Crystal & System & Method & Remark & Zn 2p binding energy relative to the average for zinc in the defect-free film [eV] \\
\hline
InGaZnO4 in the amorphous state & Zn atom (neighbours O at 1.90, 1.97 and 2.03 Å; H at 1.78 Å; nearest metal Zn at 3.01 Å; 1.78 Å from the defect) at an O vacancy holding two H (charge +2; as one H on metal and a hydroxyl; the missing O was bonded to 3 In and 1 Zn; nearest metals In at 1.8 Å, Zn at 2.0 Å, In at 2.4 Å, In at 2.6 Å and Ga at 3.5 Å) & HSE06 ΔSCF on r2SCAN geometries & not checked against measurements; a learned potential made the glass; includes a lasting rearrangement of the glass; without the cell's charged background, about 0.2 eV higher per unit of positive charge & 1.38 \\